First-principles data

MnCoB [Fmmm, orthorhombic] was studied in r²SCAN, where its net magnetic moment μ equals 0.6 μ_B/atom.

Sc4CoGe8 [Pmm2, orthorhombic] was studied in GGA-PBEsol, where its net magnetic moment μ equals 0.0 μ_B/atom.